| compound | system | functional | remark | E_m of the substitutional S–Ru vacancy pair along [2-1-10] [eV] | E_m of the substitutional S–Ru vacancy pair along [01-10] [eV] | S interstitial(cy) migration barrier along [2-1-10] [eV] | S interstitial(cy) migration barrier along [01-10] [eV] |
|---|---|---|---|---|---|---|---|
| S transport along the coincidence interface of Ru(0001) with TiN(111), Ti-terminated | matched at 16:13 surface cells, rotated by 13.9°, TiN strained by 0.3% and 0.3% | GGA-PBEsol | the same calculation in r2SCAN missed its lab check; an idealized interface | 2.80 | 2.80 | 1.75 | 1.75 |